Computed values

Ta on Hf's site in free-standing monolayer 1T-HfSe2
functional: HSE06
remark: such sites, shapes and spins missed their lab check
net spin magnetic moment (q = -1): 2 μ_B
Ta–Se bond length to the nearest neighbor (q = -1): 2.64 Å
Bader net charge on tantalum in charge state -1: 1.72 e
net spin magnetic moment (q = -2): 3 μ_B
Ta–Se bond length to the nearest neighbor (q = -2): 2.67 Å
Bader net charge on tantalum in charge state -2: 1.63 e